First-principles data

* Si(nPr)Cl3 adsorbed on dried amorphous SiO2, with strained, exposed Si and 1.4 free OH per nm², coverage 0.69 per nm², intact: r2SCAN+rVV10 (remark: one small patch, and a learned potential made the glass; the surface is metastable, as it has a lower form; at best metastable, as a reacted form is lower in r2SCAN+rVV10) shortest hydrogen bond (O-H···Cl, from the surface's H to the acceptor) 2.55 Å, largest change in Si-Cl bond length on adsorption 0.020 Å
* HCOOH-adsorbed hydroxylated α-Al2O3 (0001) surface, 15.3 bridging OH groups/nm², coverage 0.73 per nm², intact: r2SCAN+rVV10 shortest hydrogen bond (O-H···O, from the adsorbate's H to the acceptor) 1.43 Å, largest change in O-H bond length on adsorption 0.095 Å, largest change in C-O bond length on adsorption -0.042 Å, largest change in C-H bond length on adsorption 0.003 Å
* H2O/β-Si3N4(0001) adsorption system, bare surface, coverage 0.67 per nm², intact: r2SCAN+rVV10 (remark: the search probably missed a loosely bound state; the surface is metastable, as it has a lower form; at best metastable, as a reacted form is lower in r2SCAN+rVV10) shortest hydrogen bond (O-H···N, from the adsorbate's H to the acceptor) 2.01 Å, largest change in O-H bond length on adsorption 0.011 Å